Computed values

Q: What does B3LYP-D4/C-PCM give for the first transition state in the aqueous cleavage of the Ti-N bond of Ti(OH)3-NHTi(OH)3 (a cluster model of the oxidised surface of a nitride of Ti) by H2PO4⁻ (3 further explicit waters, etchant at 1 mol/L, a path on which the metal first binds the new group; at this point: Ti-O forms)?
A: The ∠(forming bond, bond to LG) is 76 deg.